DFT results

* α-cristobalite SiO2(101) with a single-silanol density of 4.9 nm⁻², reaction Y-O-H* + ZnEt2 → Y-O-ZnEt* + C2H6 (next cycle's ligand exchange; following O-H* + YCp3 → O-Y(C5H5)2* + CpH and then O-Y(C5H5)2* + H2O → O-Y(C5H5)(OH)* + CpH and then O-Y(C5H5)(OH)* + H2O → O-Y(OH)2* + CpH; the grafted Y is bonded to three O and one OH of the surface), lateral cell size 1.63 nm²: r²SCAN+rVV10 (remark: a surface group had already gained or lost an atom, unlike in the equation; the reference surface relaxed to a lower form; the starting fragment isn't quite the equation's) highest occupied level of the slab (before the step, relative to vacuum) -6.72 eV, lowest unoccupied level of the slab (before the step, relative to vacuum) -1.20 eV, change in the cell's outward dipole (at the transition state, from the surface before the step) -0.04 e Å